Relaxed structures from a DFT study of C on Si's site next to a vacancy of Si in SiC (P63mc)

They can include metastable forms and reference structures, such as a clean host or a free molecule. Learned potentials proposed many of the starting structures, and made any amorphous part.

A periodic cell (C201Si198, charge -1, net moment 3 μB), relaxed in HSE06:
399
Lattice="15.3638 0 0 -7.6819 13.3055 0 0 0 20.1123" pbc="T T T"
Si 0 0.001 -0.002
Si 3.072 0.003 0.001
Si 6.145 0.001 0.002
Si 9.219 0.001 0.003
Si 12.292 0.003 0.004
Si 4.607 2.661 0.002
Si 7.682 2.661 0.002
Si 10.758 2.661 0.004
Si -3.072 5.322 -0.002
Si 6.145 5.322 -0.001
Si 9.219 5.322 0.001
Si -4.609 7.983 -0.001
Si -1.534 7.982 0.001
Si 1.535 7.982 0.002
Si 4.609 7.984 -0.001
Si 7.682 7.984 0
Si -6.146 10.645 -0.001
Si -3.072 10.645 0.001
Si 0 10.644 0.002
Si 3.073 10.645 0.002
Si 6.146 10.645 0.001
C 0.002 0.002 1.885
C 3.073 0.005 1.89
C 6.147 0.001 1.889
C 9.221 0.002 1.89
C 12.295 0.007 1.894
C -1.532 2.664 1.882
C 1.537 2.664 1.882
C 4.608 2.661 1.89
C 7.684 2.662 1.889
C 10.762 2.661 1.894
C -3.07 5.323 1.885
C 0.002 5.322 1.882
C 3.075 5.324 1.883
C 6.148 5.323 1.885
C 9.221 5.323 1.887
C -4.607 7.984 1.885
C -1.532 7.982 1.89
C 1.536 7.982 1.89
C 4.611 7.985 1.885
C 7.684 7.985 1.886
C -6.144 10.646 1.885
C -3.071 10.646 1.888
C 0.002 10.645 1.889
C 3.074 10.647 1.889
C 6.147 10.646 1.887
Si 0.002 1.778 2.515
Si 3.066 1.781 2.525
Si 6.146 1.776 2.52
Si 9.224 1.776 2.522
Si 12.306 1.783 2.533
Si -1.533 4.435 2.515
Si 1.538 4.436 2.511
Si 4.611 4.437 2.515
Si 7.685 4.437 2.517
Si 10.758 4.437 2.519
Si -3.071 7.096 2.516
Si 0.002 7.088 2.525
Si 3.075 7.097 2.515
Si 6.147 7.098 2.516
Si 9.22 7.097 2.517
Si -4.608 9.758 2.516
Si -1.534 9.757 2.519
Si 1.538 9.758 2.52
Si 4.611 9.76 2.517
Si 7.683 9.759 2.517
Si -6.145 12.421 2.516
Si -3.073 12.421 2.519
Si 0.002 12.42 2.519
Si 3.077 12.423 2.522
Si 6.148 12.421 2.519
C 0.005 1.778 4.4
C 3.059 1.787 4.427
C 6.146 1.778 4.411
C 9.229 1.779 4.412
C 12.322 1.792 4.436
C -1.531 4.438 4.4
C 1.542 4.439 4.396
C 4.613 4.438 4.405
C 7.686 4.437 4.408
C 10.76 4.438 4.408
C -3.07 7.097 4.405
C 0.004 7.079 4.427
C 3.077 7.098 4.405
C 6.149 7.098 4.407
C 9.221 7.097 4.408
C -4.607 9.759 4.407
C -1.533 9.755 4.41
C 1.54 9.756 4.411
C 4.613 9.761 4.408
C 7.684 9.76 4.408
C -6.144 12.421 4.405
C -3.074 12.423 4.41
C 0.004 12.421 4.411
C 3.082 12.426 4.412
C 6.15 12.422 4.408
Si 0.003 0.006 5.03
Si 3.068 0.009 5.033
Si 6.147 0.003 5.032
Si 9.225 0.004 5.035
Si 12.304 0.014 5.042
Si 4.605 2.666 5.033
Si 7.688 2.663 5.033
Si 10.773 2.666 5.042
Si -3.066 5.322 5.03
Si 3.076 5.324 5.026
Si 6.149 5.324 5.029
Si 9.225 5.323 5.033
Si -4.605 7.984 5.03
Si -1.532 7.975 5.033
Si 1.538 7.978 5.033
Si 4.612 7.986 5.029
Si 7.685 7.985 5.031
Si -6.144 10.648 5.03
Si -3.071 10.646 5.03
Si 0.003 10.645 5.032
Si 3.078 10.649 5.033
Si 6.149 10.65 5.033
Si -1.491 2.688 5.074
Si 1.511 2.682 5.05
Si 0.005 5.291 5.05
C 0.004 0.006 6.906
C 3.056 0.031 6.915
C 6.144 0.004 6.916
C 9.227 0.005 6.919
C 12.319 0.04 6.917
C 4.583 2.667 6.914
C 7.69 2.664 6.916
C 10.803 2.666 6.917
C -3.066 5.323 6.906
C 3.081 5.327 6.908
C 6.149 5.324 6.914
C 9.227 5.322 6.917
C -4.605 7.982 6.914
C -1.519 7.953 6.915
C 1.528 7.958 6.914
C 4.612 7.986 6.914
C 7.685 7.985 6.915
C -6.145 10.649 6.914
C -3.072 10.645 6.914
C 0.003 10.642 6.916
C 3.079 10.65 6.916
C 6.149 10.652 6.917
C -1.338 2.776 6.997
C 1.385 2.765 6.954
C 0.014 5.14 6.954
Si 1.497 0.929 7.543
Si 4.602 0.895 7.543
Si 7.686 0.89 7.546
C 0.049 3.577 7.514
Si 3.03 3.565 7.546
Si 6.14 3.55 7.544
Si -1.52 6.155 7.543
Si 1.529 6.164 7.546
Si 4.612 6.211 7.543
Si 7.688 6.208 7.545
Si 10.767 6.205 7.549
Si -3.065 8.859 7.543
Si 0.003 8.861 7.543
Si 3.071 8.865 7.544
Si 6.148 8.877 7.545
Si 9.223 8.873 7.544
Si -4.616 11.544 7.543
Si -1.535 11.533 7.544
Si 1.54 11.535 7.546
Si 7.684 11.545 7.549
Si 10.774 0.898 7.55
Si 13.876 0.947 7.581
Si 9.246 3.547 7.552
Si 12.367 3.561 7.581
Si 4.622 11.556 7.552
C 0.184 3.655 9.076
C 13.831 0.742 9.401
C 1.535 0.876 9.426
C 4.608 0.887 9.433
C 7.679 0.885 9.436
C 10.75 0.884 9.439
C 3.081 3.547 9.43
C 6.143 3.548 9.433
C 9.209 3.542 9.44
C 12.167 3.624 9.401
C -1.547 6.214 9.425
C 1.539 6.217 9.43
C 4.608 6.209 9.433
C 7.682 6.209 9.436
C 10.752 6.221 9.439
C -3.072 8.872 9.433
C -0.001 8.87 9.433
C 3.071 8.869 9.433
C 6.145 8.871 9.436
C 9.219 8.871 9.434
C -4.608 11.532 9.433
C -1.537 11.531 9.434
C 1.533 11.53 9.436
C 4.599 11.527 9.44
C 7.691 11.524 9.439
Si 3.068 0.001 10.049
Si 1.501 2.658 9.977
Si 4.607 2.662 10.05
Si -0.021 5.294 9.977
Si -1.538 7.98 10.049
Si 1.536 7.981 10.05
Si -0.004 0.009 10.067
Si 6.144 0 10.054
Si 9.219 0.001 10.056
Si 12.294 0.016 10.064
Si 7.679 2.66 10.055
Si 10.769 2.656 10.064
Si -3.067 5.315 10.067
Si 3.067 5.319 10.051
Si 6.145 5.322 10.053
Si 9.223 5.318 10.054
Si -4.61 7.985 10.056
Si 4.608 7.983 10.053
Si 7.682 7.984 10.054
Si -6.144 10.643 10.056
Si -3.074 10.644 10.053
Si -0.001 10.643 10.054
Si 3.07 10.643 10.055
Si 6.144 10.651 10.054
C 3.067 -0.001 11.936
C 1.508 2.667 11.886
C 4.602 2.66 11.936
C 7.673 2.659 11.943
C 10.742 2.656 11.948
C -0.009 5.295 11.886
C 3.068 5.32 11.937
C 6.142 5.321 11.941
C 9.215 5.321 11.943
C 12.284 5.328 11.948
C -1.54 7.98 11.936
C 1.532 7.978 11.936
C 4.606 7.981 11.941
C 7.68 7.982 11.942
C 10.752 7.985 11.943
C -3.075 10.643 11.941
C -0.004 10.642 11.941
C 3.066 10.639 11.943
C 6.142 10.643 11.943
C 9.218 10.642 11.943
C -1.541 13.304 11.941
C 1.53 13.302 11.944
C 4.598 13.297 11.948
C 7.683 13.297 11.948
C 13.809 2.651 12.084
Si -0.017 1.774 12.54
Si 3.051 1.78 12.541
Si -1.546 4.421 12.54
Si 1.521 4.427 12.54
Si -0.006 7.075 12.541
Si 6.137 1.773 12.567
Si 9.212 1.773 12.571
Si 12.283 1.77 12.558
Si 4.603 4.434 12.564
Si 7.679 4.433 12.568
Si 10.754 4.43 12.568
Si -3.077 7.093 12.569
Si 3.068 7.092 12.564
Si 6.143 7.095 12.568
Si 9.217 7.094 12.568
Si -4.612 9.756 12.57
Si -1.539 9.753 12.566
Si 1.531 9.751 12.568
Si 4.606 9.757 12.568
Si 7.679 9.758 12.568
Si -6.15 12.417 12.569
Si -3.078 12.419 12.566
Si -0.004 12.417 12.569
Si 3.068 12.415 12.571
Si 6.14 12.421 12.568
C 3.063 1.776 14.443
C 1.529 4.431 14.444
C -0.003 7.087 14.443
C 0.005 1.768 14.457
C 6.139 1.773 14.461
C 9.21 1.771 14.465
C 12.275 1.765 14.47
C -1.54 4.443 14.457
C 4.606 4.434 14.458
C 7.678 4.434 14.462
C 10.751 4.433 14.464
C -3.077 7.098 14.462
C 3.07 7.094 14.458
C 6.143 7.095 14.462
C 9.216 7.095 14.463
C -4.611 9.756 14.463
C -1.539 9.755 14.46
C 1.532 9.753 14.461
C 4.606 9.756 14.462
C 7.679 9.756 14.463
C -6.147 12.415 14.462
C -3.077 12.418 14.46
C -0.005 12.416 14.463
C 3.066 12.413 14.465
C 6.141 12.417 14.464
Si -0.002 0.001 15.078
Si 3.067 0.002 15.074
Si 6.141 -0.001 15.081
Si 12.285 -0.001 15.083
Si 1.529 2.659 15.072
Si 4.601 2.66 15.074
Si 7.677 2.659 15.082
Si 10.75 2.657 15.083
Si 13.823 2.659 15.057
Si -3.073 5.321 15.078
Si -0.006 5.317 15.072
Si 3.065 5.318 15.072
Si 6.142 5.32 15.08
Si 9.217 5.319 15.082
Si -1.537 7.978 15.074
Si 1.531 7.977 15.074
Si 4.605 7.982 15.08
Si 7.68 7.982 15.082
Si 10.753 7.982 15.082
Si -3.075 10.643 15.081
Si -0.003 10.642 15.081
Si 3.068 10.642 15.083
Si 6.142 10.645 15.082
Si 9.216 10.644 15.082
Si 1.532 13.304 15.083
C 3.071 0.002 16.965
C 6.143 0 16.97
C 9.216 -0.001 16.972
C 15.362 -0.001 16.968
C 1.535 2.662 16.964
C 4.605 2.66 16.964
C 7.679 2.661 16.971
C 10.75 2.66 16.973
C 13.825 2.66 16.959
C 0 5.321 16.964
C 3.069 5.321 16.963
C 6.143 5.321 16.969
C 9.216 5.321 16.971
C 12.289 5.322 16.968
C -1.536 7.981 16.965
C 1.533 7.981 16.964
C 4.607 7.982 16.969
C 7.68 7.983 16.97
C 10.753 7.983 16.97
C -3.074 10.644 16.97
C -0.002 10.643 16.97
C 3.07 10.642 16.971
C 6.143 10.643 16.971
C 9.217 10.644 16.97
C 4.606 13.302 16.973
Si 1.534 0.888 17.594
Si 4.607 0.887 17.596
Si 7.68 0.887 17.599
Si 10.754 0.887 17.6
Si 13.825 0.889 17.593
Si -0.004 3.546 17.59
Si 3.069 3.547 17.594
Si 6.142 3.547 17.597
Si 9.217 3.547 17.601
Si 12.291 3.546 17.593
Si -1.537 6.207 17.594
Si 1.534 6.207 17.594
Si 4.606 6.208 17.594
Si 7.68 6.208 17.597
Si 10.754 6.208 17.597
Si -3.072 8.869 17.596
Si -0.001 8.868 17.596
Si 3.069 8.868 17.597
Si 6.144 8.87 17.597
Si 9.217 8.87 17.598
Si -4.611 11.533 17.596
Si -1.538 11.531 17.598
Si 1.535 11.531 17.599
Si 4.607 11.531 17.601
Si 7.68 11.532 17.597
C 1.537 0.888 19.488
C 4.609 0.888 19.491
C 7.682 0.887 19.493
C 10.755 0.887 19.494
C 13.827 0.888 19.489
C 0 3.548 19.485
C 3.073 3.549 19.488
C 6.144 3.547 19.491
C 9.219 3.548 19.495
C 12.291 3.548 19.489
C -1.536 6.21 19.488
C 1.537 6.21 19.488
C 4.609 6.209 19.488
C 7.682 6.209 19.491
C 10.755 6.209 19.49
C -3.071 8.87 19.491
C 0 8.87 19.491
C 3.071 8.87 19.491
C 6.145 8.871 19.491
C 9.218 8.871 19.491
C -4.609 11.533 19.491
C -1.536 11.532 19.492
C 1.536 11.532 19.493
C 4.609 11.533 19.495
C 7.682 11.532 19.49
Si -1.536 2.662 20.109
Si 1.536 2.662 20.108
Si 0 5.322 20.108
Si 3.073 5.323 20.11

A periodic cell (C201Si198, charge -2, net moment 2 μB), relaxed in HSE06:
399
Lattice="15.3638 0 0 -7.6819 13.3055 0 0 0 20.1123" pbc="T T T"
Si 3.072 0.003 0.001
Si 6.146 0.001 0.001
Si 9.22 0.001 0.002
Si 12.293 0.003 0.003
Si 4.608 2.661 0.002
Si 7.682 2.661 0.002
Si 10.759 2.661 0.002
Si 3.074 5.323 -0.002
Si 6.146 5.322 -0.001
Si 9.219 5.322 0.001
Si -4.609 7.983 -0.001
Si -1.534 7.981 0.001
Si 1.536 7.982 0.002
Si 4.609 7.983 -0.001
Si 7.682 7.983 0
Si -6.146 10.644 0
Si -3.072 10.644 0
Si 0.001 10.644 0.001
Si 3.073 10.645 0.002
Si 6.146 10.644 0.001
C 0.002 0.001 1.883
C 3.074 0.005 1.89
C 6.146 0.001 1.888
C 9.22 0.001 1.888
C 12.294 0.006 1.892
C -1.532 2.664 1.879
C 1.537 2.664 1.88
C 4.608 2.661 1.891
C 7.683 2.662 1.888
C 10.761 2.661 1.892
C -3.071 5.323 1.883
C 0.002 5.322 1.88
C 3.076 5.324 1.884
C 6.147 5.323 1.886
C 9.22 5.323 1.887
C -4.608 7.985 1.885
C -1.532 7.982 1.889
C 1.535 7.982 1.891
C 4.611 7.985 1.886
C 7.683 7.984 1.886
C -6.144 10.645 1.885
C -3.071 10.646 1.887
C 0.001 10.645 1.888
C 3.074 10.646 1.889
C 6.147 10.645 1.887
Si 0.001 1.778 2.513
Si 3.066 1.78 2.525
Si 6.146 1.776 2.521
Si 9.223 1.776 2.52
Si 12.305 1.783 2.531
Si -1.533 4.435 2.513
Si 1.537 4.436 2.511
Si 4.611 4.437 2.517
Si 7.685 4.436 2.518
Si 10.758 4.436 2.519
Si -3.071 7.096 2.515
Si 0.002 7.088 2.525
Si 3.074 7.097 2.517
Si 6.147 7.097 2.517
Si 9.22 7.097 2.518
Si -4.608 9.758 2.517
Si -1.535 9.756 2.519
Si 1.538 9.757 2.52
Si 4.611 9.759 2.518
Si 7.683 9.759 2.518
Si -6.145 12.42 2.516
Si -3.073 12.421 2.519
Si 0.002 12.42 2.519
Si 3.076 12.422 2.52
Si 6.148 12.421 2.518
C 0.005 1.777 4.395
C 3.059 1.787 4.426
C 6.145 1.778 4.411
C 9.226 1.778 4.408
C 12.321 1.792 4.431
C -1.531 4.438 4.395
C 1.542 4.439 4.395
C 4.612 4.438 4.406
C 7.686 4.437 4.408
C 10.76 4.437 4.405
C -3.071 7.098 4.401
C 0.003 7.079 4.425
C 3.076 7.098 4.406
C 6.148 7.098 4.407
C 9.221 7.097 4.408
C -4.608 9.759 4.407
C -1.534 9.755 4.41
C 1.539 9.756 4.411
C 4.612 9.76 4.408
C 7.683 9.759 4.408
C -6.144 12.42 4.403
C -3.075 12.423 4.41
C 0.002 12.42 4.41
C 3.08 12.425 4.41
C 6.149 12.422 4.405
Si 0.003 0.007 5.028
Si 3.067 0.009 5.034
Si 6.146 0.003 5.033
Si 9.224 0.005 5.036
Si 12.302 0.015 5.039
Si 1.509 2.681 5.05
Si 4.603 2.665 5.035
Si 7.688 2.663 5.035
Si 10.772 2.664 5.041
Si -3.065 5.323 5.03
Si 3.074 5.323 5.028
Si 6.149 5.323 5.032
Si 9.226 5.321 5.036
Si -4.605 7.983 5.032
Si -1.533 7.975 5.034
Si 1.536 7.977 5.035
Si 4.611 7.986 5.031
Si 7.685 7.985 5.033
Si -6.144 10.648 5.032
Si -3.072 10.645 5.031
Si 0.002 10.645 5.033
Si 3.076 10.65 5.034
Si 6.148 10.651 5.034
Si -1.492 2.688 5.073
Si 0.003 5.29 5.05
C 0.004 0.006 6.9
C 3.054 0.031 6.915
C 6.142 0.004 6.916
C 9.224 0.004 6.917
C 12.314 0.038 6.909
C 4.58 2.667 6.915
C 7.688 2.664 6.917
C 10.798 2.661 6.907
C 0.012 5.14 6.95
C -3.064 5.326 6.896
C 3.08 5.327 6.909
C 6.148 5.324 6.914
C 9.227 5.321 6.917
C -4.606 7.982 6.914
C -1.52 7.954 6.914
C 1.527 7.957 6.915
C 4.611 7.986 6.914
C 7.684 7.985 6.916
C -6.146 10.649 6.914
C -3.073 10.646 6.915
C 0.001 10.641 6.916
C 3.077 10.65 6.916
C 6.148 10.653 6.917
C -1.342 2.777 6.986
C 1.384 2.764 6.951
Si 1.493 0.93 7.545
Si 4.6 0.895 7.545
Si 7.686 0.89 7.547
Si 10.773 0.901 7.549
Si 6.139 3.549 7.546
C 0.046 3.577 7.509
Si 3.026 3.564 7.549
Si -1.523 6.151 7.544
Si 1.525 6.162 7.549
Si 4.611 6.21 7.545
Si 7.69 6.206 7.547
Si -3.066 8.857 7.545
Si 0 8.86 7.545
Si 3.069 8.865 7.546
Si 6.147 8.878 7.547
Si 9.223 8.873 7.546
Si -4.617 11.545 7.545
Si -1.536 11.533 7.545
Si 1.539 11.535 7.547
Si 13.871 0.949 7.568
Si 9.25 3.545 7.558
Si 12.356 3.565 7.594
Si 10.771 6.2 7.555
Si 7.682 11.548 7.551
Si 4.62 11.559 7.553
C 0.178 3.653 9.068
C 13.829 0.719 9.376
C 1.532 0.877 9.426
C 4.606 0.887 9.434
C 7.676 0.885 9.436
C 10.747 0.887 9.435
C 3.074 3.546 9.432
C 6.137 3.547 9.434
C 9.201 3.539 9.442
C 12.169 3.62 9.376
C -1.55 6.213 9.423
C 1.535 6.215 9.431
C 4.605 6.208 9.435
C 7.681 6.209 9.436
C 10.752 6.227 9.441
C -3.074 8.873 9.433
C -0.003 8.87 9.434
C 3.069 8.869 9.434
C 6.143 8.872 9.436
C 9.216 8.874 9.435
C -4.609 11.533 9.434
C -1.538 11.532 9.435
C 1.531 11.531 9.436
C 4.597 11.528 9.44
C 7.689 11.527 9.44
Si 1.487 2.659 9.986
Si -0.031 5.285 9.982
Si -1.541 7.973 10.049
Si -0.007 0.015 10.074
Si 3.065 0.003 10.051
Si 6.143 0.001 10.054
Si 9.221 0.005 10.055
Si 12.29 0.022 10.066
Si 4.601 2.663 10.052
Si 7.678 2.662 10.055
Si 10.793 2.673 10.05
Si 3.062 5.318 10.053
Si 6.144 5.321 10.054
Si 9.228 5.315 10.053
Si 12.295 5.282 10.054
Si 1.533 7.979 10.051
Si 4.606 7.983 10.054
Si 7.682 7.983 10.054
Si 10.752 7.983 10.057
Si -6.147 10.645 10.058
Si -3.075 10.643 10.053
Si -0.002 10.642 10.054
Si 3.069 10.644 10.056
Si 6.142 10.654 10.056
C 3.067 -0.001 11.938
C 1.508 2.666 11.893
C 4.602 2.66 11.938
C 7.675 2.658 11.944
C 10.753 2.657 11.944
C -0.01 5.292 11.89
C 3.068 5.319 11.939
C 6.143 5.32 11.941
C 9.217 5.32 11.943
C 12.289 5.319 11.944
C -4.61 7.984 11.944
C -1.54 7.977 11.936
C 1.531 7.977 11.937
C 4.606 7.982 11.941
C 7.68 7.982 11.943
C -6.145 10.643 11.945
C -3.075 10.643 11.941
C -0.004 10.642 11.941
C 3.067 10.641 11.944
C 6.143 10.644 11.944
C -1.541 13.304 11.942
C 1.532 13.303 11.943
C 4.603 13.303 11.949
C 7.683 13.301 11.952
C 13.826 2.647 12.085
Si 3.046 1.783 12.543
Si -1.542 4.373 12.539
Si 1.516 4.423 12.541
Si -0.007 7.066 12.54
Si -0.049 1.795 12.551
Si 6.14 1.774 12.567
Si 9.227 1.778 12.565
Si 12.328 1.795 12.555
Si 4.602 4.433 12.564
Si 7.683 4.433 12.566
Si 10.764 4.424 12.563
Si -3.074 7.079 12.563
Si 3.067 7.091 12.563
Si 6.143 7.095 12.567
Si 9.219 7.091 12.566
Si -1.539 9.749 12.565
Si -4.611 9.754 12.57
Si 1.532 9.751 12.567
Si 4.607 9.759 12.567
Si 7.679 9.759 12.568
Si -6.156 12.422 12.57
Si -3.079 12.419 12.566
Si -0.001 12.418 12.568
Si 3.076 12.422 12.569
Si 6.141 12.429 12.567
C 3.068 1.776 14.447
C 1.529 4.43 14.448
C -0.001 7.089 14.445
C 0.025 1.758 14.475
C 6.141 1.773 14.462
C 9.211 1.772 14.463
C 12.265 1.758 14.478
C 4.606 4.434 14.459
C 7.68 4.434 14.462
C 10.754 4.432 14.465
C -1.538 4.458 14.468
C -3.077 7.098 14.461
C 3.071 7.094 14.459
C 6.143 7.095 14.462
C 9.216 7.094 14.463
C -4.611 9.756 14.464
C -1.538 9.754 14.46
C 1.533 9.753 14.462
C 4.607 9.756 14.463
C 7.68 9.756 14.464
C -6.144 12.412 14.464
C -3.075 12.417 14.461
C -0.004 12.416 14.463
C 3.067 12.412 14.465
C 6.143 12.419 14.467
Si 13.826 2.658 15.028
Si 0.003 0.004 15.082
Si 3.068 0.002 15.074
Si 6.143 -0.001 15.08
Si 9.217 0 15.08
Si 12.284 0.004 15.084
Si 1.53 2.654 15.078
Si 4.602 2.659 15.073
Si 7.68 2.659 15.079
Si 10.755 2.653 15.083
Si -3.067 5.32 15.078
Si -0.01 5.317 15.074
Si 3.063 5.316 15.072
Si 6.143 5.319 15.079
Si 9.222 5.317 15.079
Si -4.609 7.98 15.079
Si -1.537 7.975 15.071
Si 1.53 7.977 15.072
Si 4.606 7.982 15.079
Si 7.681 7.982 15.08
Si -6.146 10.644 15.081
Si -3.074 10.643 15.08
Si -0.003 10.642 15.079
Si 3.069 10.643 15.08
Si 6.143 10.649 15.08
C 3.072 0.001 16.966
C 6.144 -0.001 16.97
C 9.217 -0.001 16.971
C 1.54 2.663 16.971
C 4.607 2.66 16.966
C 7.68 2.661 16.971
C 10.749 2.662 16.976
C 13.827 2.66 16.953
C 0.003 5.323 16.969
C 3.071 5.321 16.965
C 6.144 5.321 16.969
C 9.216 5.321 16.971
C 12.287 5.323 16.972
C -1.536 7.981 16.965
C 1.534 7.981 16.965
C 4.607 7.982 16.969
C 7.681 7.982 16.97
C 10.754 7.982 16.97
C -3.073 10.644 16.97
C -0.001 10.643 16.97
C 3.071 10.642 16.972
C 6.144 10.642 16.972
C 9.217 10.643 16.971
C 4.607 13.3 16.977
C 7.681 13.3 16.975
Si 1.533 0.888 17.594
Si 4.607 0.887 17.595
Si 7.682 0.887 17.597
Si 10.756 0.888 17.598
Si 13.826 0.891 17.589
Si -0.005 3.545 17.586
Si 3.071 3.548 17.595
Si 6.143 3.546 17.596
Si 9.219 3.547 17.6
Si 12.295 3.544 17.589
Si -1.537 6.205 17.592
Si 1.535 6.206 17.594
Si 4.607 6.207 17.594
Si 7.682 6.208 17.596
Si 10.755 6.206 17.597
Si -3.072 8.868 17.595
Si -0.001 8.867 17.595
Si 3.07 8.868 17.596
Si 6.144 8.87 17.596
Si 9.218 8.869 17.597
Si -4.61 11.533 17.596
Si -1.537 11.531 17.597
Si 1.536 11.531 17.597
Si 4.609 11.532 17.601
Si 7.68 11.531 17.599
C 1.537 0.887 19.489
C 4.609 0.888 19.491
C 7.682 0.887 19.492
C 10.755 0.887 19.494
C 13.828 0.888 19.488
C 0 3.548 19.485
C 3.075 3.549 19.49
C 6.145 3.547 19.492
C 9.218 3.548 19.495
C 12.292 3.548 19.488
C -1.536 6.21 19.488
C 1.538 6.21 19.489
C 4.61 6.209 19.489
C 7.682 6.209 19.491
C 10.754 6.21 19.491
C -3.071 8.87 19.491
C 0.001 8.87 19.49
C 3.072 8.87 19.492
C 6.145 8.87 19.491
C 9.219 8.87 19.491
C -4.609 11.533 19.491
C -1.536 11.532 19.492
C 1.536 11.531 19.492
C 4.609 11.531 19.496
C 7.682 11.53 19.492
Si -0.001 0.001 20.109
Si -1.536 2.662 20.107
Si 1.536 2.662 20.107
Si -3.072 5.321 20.109
Si 0.001 5.321 20.107
